ordered W$_{0.75}$Mo$_{0.25}$ (space group P4/mmm)
functional: LAK
D(E) averaged from about 0.2 eV below to about 0.2 eV above E$_{F}$: 0.423 states/eV per atom
mean magnitude of the group velocity on the Fermi surface: 6.458 10⁵ m/s

TiNbWAl (space group P4mm)
functional: WC
D(E) averaged from about 0.2 eV below to about 0.2 eV above E$_{F}$: 0.567 states/eV per atom
mean magnitude of the group velocity on the Fermi surface: 2.715 10⁵ m/s

Hf$_{2}$ZrSe$_{4}$Te$_{2}$ (space group P3m1), 3 GPa
functional: rVV10
D(E) averaged from about 0.2 eV below to about 0.2 eV above E$_{F}$: 0.246 states/eV per atom

MnZn$_{2}$CoSe$_{4}$ (space group P$\bar{4}$2m), uniaxially strained by +0.75% along [001]
functional: AM05
D(E) averaged from about 0.2 eV below to about 0.2 eV above E$_{F}$: 0.753 states/eV per atom
spin polarisation near the Fermi level: -11.13 %
maximum spin magnetic moment on a single atom: 3.980 Bohr magnetons

Sc$_{2}$HfAlC (space group P4/mmm)
functional: r2SCAN meta-GGA
D(E) averaged from about 0.2 eV below to about 0.2 eV above E$_{F}$: 0.372 states/eV per atom
direction-averaged ω$_{p}$: 3.284 eV
free-carrier plasma energy in the ab plane: 3.161 eV
Drude plasma energy ħω_p along the c axis: 3.517 eV
direction-averaged ρλ: 20.44 10⁻¹⁶ Ω m²
ρλ figure of merit for basal-plane transport: 22.47 10⁻¹⁶ Ω m²

Nb2WVC4 (space group Cm)
functional: SOGGA11
D(E) averaged from about 0.2 eV below to about 0.2 eV above E$_{F}$: 0.702 states/eV per atom

Ti$_{3}$Pd$_{5}$ (space group P4/mmm), (110) biaxial strain, ε = -0.8%
functional: DFT (PBEsol)
D(E) averaged from about 0.2 eV below to about 0.2 eV above E$_{F}$: 0.645 states/eV per atom
E$_{strain}$: 2.101 meV/atom
average of the two in-plane principal stresses (tension taken as positive): -2.934 GPa

NbGe (space group P6$_{3}$/mmc), constrained to the HfGe lattice
functional: DFT-LDA
D(E) averaged from about 0.2 eV below to about 0.2 eV above E$_{F}$: 0.986 states/eV per atom
mean magnitude of the group velocity on the Fermi surface: 4.194 10⁵ m/s